Calculated properties

Crystal	Symmetry	Case	Functional	Result
RuLiF₆	P312	-	DFT-PBEsol	arithmetic mean of the Voigt and Reuss shear moduli 15.68 GPa; isotropic Young's modulus in the Voigt–Reuss–Hill (VRH) scheme 39.43 GPa; elastic modulus C11 46.66 GPa; elastic modulus C12 15.41 GPa; elastic modulus C13 14.78 GPa; elastic modulus C33 61.76 GPa
PtSrO₃	Imma	-2% biaxial strain parallel to (100)	MACE-MPA-0 (machine-learned potential)	strain-induced change in total energy 8.430 meV per atom; average in-plane normal stress (+ tensile, − compressive) -5.210 GPa
Cd₃HgSe₄	P4̄3m	with the lattice vectors of HgZn₃Se₄	DFT-HSE06	lowest zone-centre optic mode frequency (negative when imaginary) -34.23 cm-1
VCsBr₆	C2/m	-	DFT-HSE06	volume 38.7 A^3/atom